First-principles data

Ca-doped wurtzite ZnO with Ca on 33.3% of cation sites, fully relaxed, one Zn32Ca16O48 SQS, uniform switching through the layered hexagonal (P6_3/mmc) structure
functional: HSE06 on r2SCAN+rVV10 geometries
calculated band gap (at the transition state): 3.24 eV